I10 Ir1 Tb6 (space group P-1, no. 2); r2SCAN+rVV10; volume per atom: 37 Å³/atom
MgWO4·H2O (space group P2_1/c, no. 14); r²SCAN; E_f: -2.1 eV/atom